Computed values

We ran PBE+D3(BJ) on a two-dimensional crystal of hexagonal NbSe₂ (P6₃/mmc) (4-layer) and found that its cleavage energy is 0.66 J m⁻². When a two-dimensional crystal of t-BaSnF₄ (2-layer) is calculated with PBE+D3, the cleavage energy is 0.29 J m⁻². We ran PBE+D3(BJ) on a two-dimensional crystal of 2H ε-GaSe (1-layer-thick film) and found that its cleavage energy is 0.30 J m⁻². We ran PET-OMat-S+D3(BJ) (machine-learned potential) on a sheet of MoSeTe (Cm) (2 layers) and found that its cleavage energy is 0.57 J m⁻². When a sheet of orthorhombic GeS (Pnma) (3 layers) is calculated with rev-vdW-DF2 (remark: doubtful), the cleavage energy is 0.51 J m⁻². When a sheet of W2MoS5Se (Cm) (2 layers) is calculated with MACE-MPA-0+D3(BJ) (machine-learned potential), the cleavage energy is 0.52 J m⁻². When a two-dimensional crystal of monoclinic BiSbTe₃ (C2/m) (1-layer-thick film) is calculated with SevenNet-0+D3(BJ) (machine-learned potential), the cleavage energy is 0.43 J m⁻². When a two-dimensional crystal of rhombohedral C (R3̄m) (2-layer) is calculated with LDA, the cleavage energy is 0.15 J m⁻². When a sheet of Sn2PtS4Se2 (C2/m) (2 layers) is calculated with r2SCAN+D3(BJ), the cleavage energy is 0.32 J m⁻². When a two-dimensional crystal of monoclinic ordered Ge₀.₅Si₀.₅P (Cm) (1-layer-thick film) is calculated with PBE+D3(BJ) (remark: doubtful), the cleavage energy is 0.51 J m⁻². We ran PBE+D3(BJ) on a two-dimensional crystal of monoclinic ordered WS₁.₅Se₀.₅ (Cm) (3-layer) and found that its cleavage energy is 0.60 J m⁻². We ran non-SCC DFTB+LJ (tight binding) on a two-dimensional crystal of hexagonal BN (P6̄m2) (4-layer) (remark: doubtful: it includes the strain energy of another functional's geometry) and found that its cleavage energy is 0.63 J m⁻².